Computed values

crystal; case; functional; remark; oxygen 1s core-level binding energy minus its mean value in the film without defects [eV]
amorphous InGaZnO4 of low density (5.24 g/cm³); "O atom (neighbours Zn at 1.84 Å (which has 4 O), In at 2.09 Å (5 O), In at 2.14 Å (5 O); 2.79 Å from the defect) at an O vacancy (charge +2; the missing O was bonded to 1 Ga and 3 Zn; nearest metals Zn at 1.8 Å, Ga at 2.0 Å, Zn at 2.8 Å, Zn at 2.8 Å and In at 3.5 Å)"; HSE06 ΔSCF on r2SCAN geometries; "not checked against measurements; a learned potential made the glass; includes a lasting rearrangement of the glass; without the cell's charged background, about 0.2 eV higher per unit of positive charge"; -0.30